* AgCs₂F₄Rb (Immm, no. 71): DFT-PBEsol mean atomic volume 22.5 A^3/atom